slab model of the orthorhombic Pca21 Hf0.5Zr0.5O2 (011) surface (free-standing, 8 cation layers), polar axis c, Hf and Zr in alternate planes, with 1 × (3 O replaced by 2 N) on each face per 37 Å² cell by r2SCAN+rVV10 (remark: not checked against measurements) => bulk-referenced out-of-plane strain between cation planes 7 and 8 (labeled from the face with positive bound polarization charge) -8.1 %
substrate-free HfO2 film 6 cation layers thick, cut parallel to the (001) plane of the tetragonal P42/nmc crystal, 3.6 × 3.6 × 5.2 Å cell setting, +1.5% equibiaxial strain, adsorbate-free by r2SCAN+rVV10 (remark: this method missed its lab check; it may have no barrier to the lower form; only metastable) => deviation of the cation interplanar spacing d_1,2 from its bulk value (planes indexed from the surface, averaged over the two film surfaces) 6.6 %, deviation of the cation interplanar spacing d_2,3 from its bulk value (planes indexed from the surface, averaged over the two film surfaces) 0.0 %, deviation of the cation interplanar spacing d_3,4 from its bulk value (planes indexed from the surface, averaged over the two film surfaces) 1.4 %
amorphous SiO2 with 4.1 OH per 100 Å² of surface, reaction AlMe2(OiPr) → AlC4H10O* + CH3* (AlMe2(OiPr) = isopropoxodimethylaluminium), 1.45 nm² surface unit cell by r2SCAN+rVV10 (remark: one patch of a glass that a learned potential made; the slab has a lower form) => newly formed C-Si bond length in the product 1.83 Å
a regular In-O bond near the interface of amorphous HfO2 on amorphous InGaZn4O7, 0.7 Å into the amorphous InGaZn4O7 from interface 2, total charge 0, reaction: In-O + H2 → In-H + H-O by r2SCAN meta-GGA (remark: one path at one site in one model; not checked against measurements) => IS energy referenced to the separated reactants, neutral site and gas-phase H2 0.11 eV, saddle-point energy relative to the neutral site and H2 at infinite separation 1.56 eV, relative energy of the final state (zero: separated neutral site and H2 gas molecule) 0.25 eV
bare (101) surface of anatase TiO2, ordered monolayer of the sulfonic acid C8H18O3S (R-SO3H → RSO3* + H*, R = octyl, H* on a surface anion), Γ = 3.45 molecules nm⁻², 2/cell by BEEF-vdW on rev-vdW-DF2 geometries (remark: not checked against measurements) => ΔE_rxn per molecule (vs uncoated surface + gas, negative if favourable) -1.90 eV
transition state of the gas-phase reaction MoOF4 + Si(OCH3)(OSiH3)3 → MoO(OSi(OSiH3)3)F3 + CH3F, singlet path; second reactant: a molecular model of a methoxy group; surface modeled: silica by ωB97X-D3(BJ) => r(C–F) for the bond being formed 2.04 Å, Mayer bond index for the forming C-F bond 0.26
oxygen vacancy (V_O) in amorphous indium gallium zinc oxide with In:Ga:Zn = 3:1:1, site-averaged (7 sites), O site coordinated by 2 In + 2 Zn by HSE06 hybrid DFT (remark: a learned potential made the glass; not checked against measurements) => minimum single-hop barrier for vacancy migration, q = +2 0.64 eV
reaction Ta(N(CH3)2)(NH)* → Ta(HN(CH3)2)N* on N-terminated ε-TaN(10-11) by harmonic transition-state theory on rev-vdW-DF2 (remark: this method missed its lab check on barriers) => log₁₀ of the forward rate constant k_f (s⁻¹) at 200 °C -2.6, log₁₀ of the forward rate constant k_f (s⁻¹) at 300 °C 0.3, log₁₀ of the forward rate constant k_f (s⁻¹) at 400 °C 2.4, lg(k_rev/s⁻¹) at 300 °C 3.9
Rh(EtCp) adsorbed on Rh(111) precovered with 3.0 I per nm², 1.01 nm² surface supercell by r2SCAN+rVV10//rev-vdW-DF2 (remark: the same calculation in rev-vdW-DF2 missed its lab check on clean surfaces; the slab's lower magnetic state isn't used) => formation energy referenced to solid Rh and gas-phase CH4 and H2 6.75 eV, adsorption energy difference from the bare surface (positive if weaker) 0.14 eV
the gas-phase reaction SiH3(NSi2H6) → SiH2 + disilazane, NSi2H6: disilylamido by ωB97M(2)//PBE0-D3(BJ) (remark: not checked against measurements) => ΔH‡_298K for a single step 300.1 kJ/mol
RuAl in Pm-3m, No. 221, self-supporting film (orientation (110), thickness 0.63 nm), conduction along [001] at 300 K, 3 atomic planes thick by PBEsol + non-self-consistent spin-orbit coupling on rescaled r2SCAN geometries (remark: not checked against measurements) => width-normalised ballistic conductance for a chemical potential shift of -0.2 eV 9.65 G₀/nm, width-normalised ballistic conductance for a chemical potential shift of -0.1 eV 9.14 G₀/nm, width-normalised ballistic conductance for a chemical potential shift of +0.1 eV 8.47 G₀/nm, width-normalised ballistic conductance for a chemical potential shift of +0.2 eV 7.80 G₀/nm
Al(CH3O)(CH3)(ads) → Al(CH3)(ads) + CH3O(ads) on Al3Ta(110) with Al termination by harmonic transition-state theory on optB88-vdW//rev-vdW-DF2 (remark: the same calculation in rev-vdW-DF2 missed its lab check on barriers) => log₁₀ of the forward rate constant k_f (s⁻¹) at 200 °C 4.0, log₁₀ of the forward rate constant k_f (s⁻¹) at 300 °C 5.4, log₁₀ of the forward rate constant k_f (s⁻¹) at 400 °C 6.4, log₁₀(k_−1/s⁻¹), reverse step, per site with θ = 1 for each reacting adsorbate, T = 300 °C 10.7